DFT results

formula & symmetry & method & formation enthalpy [eV/atom] \\
\hline
ordered MgGa$_{0.5}$In$_{1.5}$O$_{4}$ & R3m & MACE-MPA-0 (machine-learned potential) & -2.06 \\